Computed values

Nb₅CsO₁₃ [P2₁/m, monoclinic] was studied in r2SCAN, where its cell volume per atom equals 15.9 Å3/atom.

Bi₁₀Ti₆La₂Cs [Fmmm, orthorhombic] was studied in r2SCAN+rVV10, where its compression modulus equals 39 GPa.

CuMnPO4 [Cmcm] was studied in r2SCAN+U, where its net spin moment equals 0.00 μ_B/atom.

PaSr₃LiN₄ [Pnna, orthorhombic] was studied in r2SCAN, where its calculated smallest direct gap equals 0.96 eV and its calculated band gap with SOC equals 0.91 eV.

Ta₂Sn₂O₇ [C2/c, monoclinic] was studied in r2SCAN, where its calculated smallest direct gap equals 2.77 eV and its calculated band gap with SOC equals 2.74 eV.

K2ZnZrSe4 [Cm] was studied in DD-r2SCANH with spin-orbit coupling, where its calculated bandgap energy equals 1.74 eV.

Within r2SCAN, Pd₃Te [I-4, tetragonal] is found to have a net spin moment of 0.00 μ_B/atom.

chalcopyrite MgSiAs₂(110) (against: water) was studied in band alignment in G0W0 (on r2SCAN's bands), where its IP (G0W0) equals 6.03 eV, its electron affinity from one-shot GW equals 3.94 eV, its E_CBM − E(H⁺/H₂) at pH 7 (G0W0, vacuum energy scale) equals 0.09 eV, its G0W0 driving force for oxygen evolution at pH 7 equals 0.77 eV and its lower of the G0W0 driving forces for HER and OER on the most stable facet at pH 7 equals 0.09 eV.

Within r2SCAN, NbTi₄N₅ [C2/m, monoclinic] is found to have a volumetric mass density of 6.04 g/cc, a cohesive energy E_c of 6.69 eV/atom and an electronic DOS g(E_F) of 0.413 per eV per atom.

TiLuSi [P4/nmm, tetragonal] was studied in r2SCAN, where its mean formation energy of a set of vacancies equals 2.55 eV.

Within r2SCAN, NaBiCd₄O₁₀B₂ [Pnma, orthorhombic] is found to have a rigidity modulus of 38 GPa and a modulus of elasticity of 103 GPa.

Within r2SCAN, Pr2IrAg [P21/m] is found to have a formation energy per atom of -0.54 eV/atom.

Within r2SCAN, for its lowest face, ThY₇N₈ [Fm-3m, cubic] is found to have a surface energy of 1.12 J m⁻² and a work function Φ of 1.80 eV.

Within r2SCAN, PtTe2 [Pnnm] is found to have a volumetric mass density of 9.57 g/cc, an energy relative to the most stable decomposition products of 186 meV/atom, a cohesive energy E_c of 3.65 eV/atom and an electronic DOS g(E_F) of 0.70 per eV per atom. When PtTe2 (CdI2 type, P-3m1) is measured, the density is 9.8 g/cm³ (single crystal, slightly Pt-deficient, trace S, hydrostatic weighing).

Within r2SCAN, Cu₂SiS₃ [Cmc2₁, orthorhombic] is found to have a formation energy per atom of -0.55 eV/atom.

Within r2SCAN+rVV10, Au₂BeO₄ [Fddd, orthorhombic] is found to have a calculated bandgap energy of 0.88 eV.

Interstitial H in CuIn2PS2 [I-4m2] was studied in r2SCAN, against HSE06's band edges, where its defect formation energy of interstitial hydrogen in the +1 charge state for E_F at the top of the valence band equals 0.74 eV.

NbFeCa₂O₆ [P2₁/c, monoclinic] was studied in r2SCAN+U, where its cell volume per atom equals 11.7 Å3/atom.

Ge₂TeSe [P2/m, monoclinic] was studied in r2SCAN, where its volumetric mass density equals 5.30 g/cc, its energy relative to the most stable decomposition products equals 9 meV/atom and its cohesive energy E_c equals 3.28 eV/atom.

AlMnTa(001) [Cmcm, orthorhombic] was studied in r2SCAN, where its γ_surf equals 2.27 J m⁻².

Within r2SCAN, Eu3GaO [P21/m] is found to have a net spin moment of 0.00 μ_B/atom.

CrO₅P(100) [Pnma, orthorhombic] was studied in r2SCAN, where its γ_surf equals 0.78 J m⁻².

Within r2SCAN+U, Sn₂CoNiO₆ [R-3, rhombohedral] is found to have a η_OER of 1.09 V, a ΔG(OH* → O*) of 2.32 eV and a Gibbs free energy of OH adsorption of 1.11 eV.

ReB3 [R-3m] was studied in r2SCAN, where its net spin moment equals 0.00 μ_B/atom.

V₂Nb₃Te₄ [Cm, monoclinic] was studied in r2SCAN+rVV10, where its volumetric mass density equals 7.26 g/cc, its energy relative to the most stable decomposition products equals 45 meV/atom and its cohesive energy E_c equals 4.94 eV/atom.

Within r2SCAN, Zr2Si2SbSe [P4/nmm] is found to have a compression modulus of 114 GPa.

Ru₄Pr₃Ge₁₃(110) [Pm-3n, cubic] was studied in r2SCAN, where its E_vac − E_F equals 4.04 eV.

Within r2SCAN, CuAu-ordered AlGaAs₂ is found to have a volumetric mass density of 4.48 g/cc, an energy relative to the most stable decomposition products of 4 meV/atom and a cohesive energy E_c of 3.58 eV/atom.

CuLa₃S₅ [Pnma, orthorhombic] was studied in r2SCAN, where its formation energy per atom equals -2.14 eV/atom.

Within r2SCAN, Al₇Cu₂₄Sb(211) [Imm2, orthorhombic] is found to have a γ_surf of 1.48 J m⁻².

Within r2SCAN, La₅CSb₃ [P6₃/mcm, hexagonal] is found to have a net spin moment of 0.00 μ_B/atom.

Within a search for surface states (r2SCAN), Ga4Hf3O12 [C2/m] (remark: may differ on a face or cut of like energy) is found to have a calculated surface electronic gap from a semilocal exchange-correlation functional of 3.12 eV.